Computed values

Crystal, System, Functional, Remark, Result
InAlP2 (P-4m2) with S on 6.25% of the P sites (1.4×10²¹ cm⁻³), "ordered alloy, periodic array of neutral dopants, at the undoped r2SCAN lattice, no spin-orbit coupling", TASK on r2SCAN geometries, not checked against measurements; the sampled k-points may miss some valleys, Fermi energy measured from the bottom of the conduction band in the dopant-free host with as many added electrons and a uniform neutralizing background 0.306 eV
"hafnium-doped Ga2O3 in the α (R-3c) phase (Hf on 6.25% of Ga sites, 2.6×10²¹ Hf atoms per cm³)", "neutral dopants in a periodic supercell, undoped r2SCAN lattice parameters, without SOC", TASK on r2SCAN geometries, not checked against measurements, Fermi energy measured from the bottom of the conduction band in the dopant-free host with as many added electrons and a uniform neutralizing background 1.740 eV
cubic SrTiO3 (Pm-3m) with H/(H+O) = 1.23% (6.2×10²⁰ cm⁻³), "neutral dopants in a periodic supercell, undoped r2SCAN lattice parameters, without SOC", LAK on r2SCAN geometries, not checked against measurements, rigid-band Fermi level above the CBM of the pristine host at the same electron density 0.108 eV; rigid-band density of states at the Fermi level of the undoped host at the same electron concentration 9.5e+21 per eV per cm³
heavily doped InAs (F-43m) with 3.12% substitution of In by Hf ([Hf] = 5.6×10²⁰ cm⁻³), "ordered neutral dopants, r2SCAN+rVV10 lattice parameters of the pristine host, spin-orbit coupling neglected", LAK on r2SCAN geometries, "not checked against measurements; the band is ill-defined, so it's taken as rigid; the sampled k-points may miss some valleys; dopant states pin the Fermi level, so the carrier count is an estimate", Fermi level position above the CBM 0.908 eV
MgZnO2 (Pmc21) with Ce on 12.5% of the Zn sites (2.6×10²¹ cm⁻³), "ordered alloy, periodic array of neutral dopants, at the undoped r2SCAN lattice, no spin-orbit coupling", HSE06 on r2SCAN geometries, not checked against measurements, rigid-band Fermi level above the CBM of the pristine host at the same electron density 1.589 eV; rigid-band density of states at the Fermi level of the undoped host at the same electron concentration 3.3e+21 per eV per cm³
2H-phase WSe2 (P63/mmc) with 6.25% substitution of Cl for Se (dopant density 2.0×10²¹ cm⁻³), "ordered uncharged dopants in a bulk layered crystal, r2SCAN+rVV10-optimized lattice of the undoped material, spin-orbit effects ignored", LAK on r2SCAN+rVV10 geometries, not checked against measurements; the sampled k-points may miss some valleys, Fermi energy measured from the bottom of the conduction band in the dopant-free host with as many added electrons and a uniform neutralizing background 0.295 eV
crystalline GaAlAs2 (P-4m2) with 6.8×10²⁰ cm⁻³ of Si impurities at 6.25% Al-site occupancy, "non-SOC calculation, ordered alloy host at its undoped r2SCAN lattice constants, periodic neutral impurity array", LAK on r2SCAN geometries, not checked against measurements; the sampled k-points may miss some valleys, Fermi energy measured from the bottom of the conduction band in the dopant-free host with as many added electrons and a uniform neutralizing background 0.388 eV
crystalline Si3Ge (P-4m2) with 1.9×10²⁰ cm⁻³ of As impurities at 0.521% Si-site occupancy, "ordered alloy host, neutral periodic dopants, site surrounded by 2 Si and 2 Ge, undoped r2SCAN lattice kept, Wyckoff site symmetry mm2, no SOC", LAK on r2SCAN geometries, "not checked against measurements; another form is close in energy, and other methods may prefer it", rigid-band Fermi level above the CBM of the pristine host at the same electron density 0.202 eV; rigid-band density of states at the Fermi level of the undoped host at the same electron concentration 2.4e+21 per eV per cm³